Simulation summary

[DD-r2SCANH with spin-orbit coupling] TaCu2RbSe4 (No. 40): smallest vertical gap relative to the band gap Eg, both from DD-r2SCANH = 0.02 eV
[r²SCAN] TaSr2Na3O6 (No. 12), neutral O monovacancy, O-rich growth conditions: defect formation energy = 6.5 eV
[r²SCAN] Nb3Cr3N (Fd-3m): E_form = -0.3 eV atom⁻¹
[HSE06] InAlN2 (Pna21): calculated smallest direct band-gap energy Eg,dir = 2.79 eV, calculated band gap in the presence of spin-orbit coupling = 2.78 eV; vs lab value: Al0.5In0.5N (alloy, wurtzite, P63mc): optical gap = 2.56 eV (film, sputtered on sapphire, degenerate n-type 10^20-10^21 cm-3, Burstein-Moss shifted)
[r2SCAN+rVV10] Na2CN2(010) surface (No. 12): VBM depth below vacuum = 4.6 eV
[r²SCAN] Ba7VW8O32 (P1): bulk modulus = 58 GPa
[r2SCAN+rVV10] Sr4CaO5 (I4/m): bulk modulus = 100 GPa
[r²SCAN] FeRh5Ga4 (R-3m): largest site-resolved magnetic moment = 3.38 μ_B, saturation magnetization = 0.00 T, spin polarization ratio at the Fermi energy (absolute value) = 0.00 %, energy gain of the FM state over the most stable alternative spin configuration = -6 meV per magnetic atom
[r²SCAN] Ga2Hf5C3(01-15) surface (No. 166): surface energy = 2.2 J m-2
[r²SCAN] CaCo2B2 (I4/mmm): cell volume per atom = 12 Å³/atom
[r²SCAN] ZrScN2 (No. 123), isolated Ca solute atom: Ca solution enthalpy = -1.84 eV, enthalpy of solution of Ca at saturation = 0.30 eV, lattice volume change per dissolved calcium atom = 4.4 Å^3
[r²SCAN] RhNiSi2 (No. 26): modulus of rigidity = 92 GPa, Young modulus = 238 GPa